crystal & symmetry & system & method & remark & result \\
\hline
AlBa$_2$SbO$_6$ & Fm-3m, no. 225 & - & a calculation of effective masses (r²SCAN on HSE06's structure, without spin-orbit coupling) & - & hole effective mass in the lightest direction 1.80 m_e; m$_h$* along the heaviest direction 1.80 m_e; energy separation between the highest and second-highest valence bands at the VBM k-point 0.00 eV; smallest vertical gap to the next band up among states near the conduction band edge 3.31 eV; smallest separation ΔE$_{min}$ to the next band for near-edge hole states 0.00 eV; energy separation between the CBM and the opposite-spin conduction band edge 0.00 eV \\
MgHSCl & Pmn21 & - & r²SCAN & - & magnetic moment per atom 0.0 μ_B/atom \\
CsNa2 & Imma & - & phonons alone in r²SCAN, at 300 K & - & electron MFP at 300 K from r²SCAN 10.4 nm \\
N$_3$H$_{20}$Si$_4$Cl$_3$ & P2, no. 3 & - & HSE & - & calculated VBM–CBM gap 3.9 eV \\
Tl$_3$BO$_3$ & P6$_3$/m, no. 176 & - & r²SCAN, averaged at 300 K & - & average hole effective mass 1.32 m_e \\
KF$_5$ & Imm2, no. 44 & - & r²SCAN+rVV10 & without LO-TO splitting & ω$_{max}$(Γ) 789 cm-1 \\
Ni$_2$LuCaAs$_2$ & P6$_3$/mmc, no. 194 & - & r²SCAN & - & width of the hyperbolic energy window 0.06 eV; chroma 12; perceptual lightness L* 71; a* (redness/greenness) -8; CIELAB b* 9; minimum plasma energy over polarizations 0.88 eV \\
Tl9Te7 & C2/m & element: Te & r²SCAN & - & average Te 3d5/2 screening shift 0.18 eV \\
ZrSb$_2$ & P4/nmm, no. 129 & - & r²SCAN+rVV10, for the best-conducting or the mean polarisation & - & energy of the first plasmon for the polarisation of highest conductivity or averaged over polarisations 16.66 eV \\
Pt$_2$Pd$_2$Sr$_2$P$_3$ & I-4m2, no. 119 & - & r²SCAN & - & average volume per atom 19 Å^3/atom \\
AuLi$_2$Sb & P6$_3$/mmc, no. 194 & - & HSE & - & calculated VBM–CBM gap 0.0 eV \\
VO2(ClO2) & P21 & - & r²SCAN+rVV10 & - & average volume per atom 13 Å^3/atom \\
ZrSnSe4 & P2/m & - & HSE & - & calculated VBM–CBM gap 0.0 eV \\
TbCuTe2 & P3m1 & - & HSE & 4f levels left out & calculated minimum vertical gap between the valence and conduction bands 2.08 eV \\
Os$_3$ReYb$_2$ & P6$_3$/mmc, no. 194 & - & r²SCAN & the magnetic order is undecided & magnetic moment per atom 0.1 μ_B/atom \\
ThTc2Al3 & P6/mmm & - & GGA-PBE & - & calculated VBM–CBM gap 0.0 eV \\